{"compound": "P vacancy near the Al₂O₃/In-terminated InP(001) interface", "system": "4.9 Å into the InP from interface 2, the lower cation-terminated (001) face of InP against Al2O3, at a site bonded to 4 In", "method": "HSE06", "remark": "one site in one model; a metastable level; this method missed its lab check; includes rebonding", "E_T,vert(0→-1) − E_V(InP) [eV]": 1.48, "relaxation energy after the vertical transition from charge 0 to -1 [eV]": 0.52, "E_T,vert(-1→0) − E_V(InP) [eV]": 0.43, "relaxation energy after the vertical transition from charge -1 to 0 [eV]": 0.52, "1D configuration coordinate offset ΔQ, charge states 0/-1 [amu^½ Å]": 13.1}
{"compound": "interstitial H near the interface of HfO2 on In-terminated InP(001)", "system": "4.5 Å into the InP from interface 2, the lower cation-terminated (001) face of InP against HfO2, bonded to 1 H at charge +1, bonded to 1 In at charge -1", "method": "HSE06", "remark": "one site in one model; a metastable level; its depth differs with its charge; this method missed its lab check; includes rebonding", "E_T,vert(0→-1) − E_V(InP) [eV]": 1.87, "relaxation energy after the vertical transition from charge 0 to -1 [eV]": 0.84, "E_T,vert(-1→0) − E_V(InP) [eV]": -0.22, "relaxation energy after the vertical transition from charge -1 to 0 [eV]": 1.25, "1D configuration coordinate offset ΔQ, charge states 0/-1 [amu^½ Å]": 16.4}